First-principles data

revPBE predicts that TaC in P6<sub>3</sub>/mmc (remark: doubtful: it includes the strain energy of another functional's geometry) has a ΔH<sub>f</sub> of -0.48 eV per atom. Experiment gives TaC (Fm-3m) a formation enthalpy of -35 kcal/mol, or -0.759 eV/atom (298 K).
DFT-PBEsol gives ZrSi<sub>2</sub>GeO<sub>8</sub> in P-1 a harmonic mean of the directional hole effective masses of 1.607 m_0, an arithmetic mean of the Voigt and Reuss shear moduli of 138.4 GPa, a Hill Young's modulus E<sub>H</sub> of 350.1 GPa, a Poisson's ratio from the Hill-averaged bulk and shear moduli of 0.265 and a longitudinal wave speed c<sub>L</sub> in a polycrystal of 9.171 km/s.
DFT-PBE gives La2YLuO6 in P3m1 (-2% biaxial strain in the (0001) plane) an energy difference ΔE with respect to the unstrained lattice of 9.023 meV atom⁻¹ and a mean in-plane stress σ<sub>∥</sub> (positive = tensile) of -4.950 GPa.
DFT-PBEsol predicts that NiPtFe<sub>2</sub> in Pmmm (+3% biaxial strain in the (001) plane) has a largest Pt–ligand distance in the first coordination shell of 2.694 Å and an out-of-plane strain ε<sub>⊥</sub> for the (001) orientation of -1.620 %.